Task: estimate the HSE06 on r²SCAN geometries result for an In atom (with a share of the trapped electrons; neighbours O at 2.17, 2.20, 2.25, 2.31 and 2.39 Å; nearest metal In at 3.14 Å; 1.89 Å from the defect) at an O vacancy (charge 0; the missing O was bonded to 2 In and 1 Zn; nearest metals In at 1.6 Å, In at 1.9 Å, Zn at 3.4 Å, Zn at 3.4 Å and Zn at 3.5 Å) in low-density a-InGaZnO₄ model with ρ = 5.53 g·cm⁻³ (remark: such values missed their lab check, which had only other elements; a learned potential made the glass).
Answer: ¹¹⁵In NMR quadrupolar coupling parameter C_Q -128 MHz and electric field gradient asymmetry parameter 0.69